With HISS, we obtain for CoCu₃ intermetallic (I4/mmm, tetragonal) a magnetization M of 0.48 μB per atom.